Simulation summary

1. (001) LaCrF₆ surface (space group Fm3̄m), thickness t = 8.4 Å: GGA-PBEsol electron affinity (EA) 4.25 eV